First-principles data

Within HSE06 on r²SCAN geometries, an O atom (bonded to 3 Ga; 3.48 Å from the defect) at interstitial H (charge -1; as a hydroxyl; nearest metals In at 2.6 Å, Ga at 2.6 Å, Ga at 3.1 Å, In at 3.3 Å and Ga at 3.4 Å) in InGaZnO4 in a low-density amorphous state at 5.53 g/cm³ (remark: such values missed their lab check; a learned potential made the glass; metals trap two of the electrons, and in HSE06 such forms are almost never as stable as charge +1) is found to have a ¹⁷O NMR quadrupolar coupling parameter C_Q of 4.60 MHz.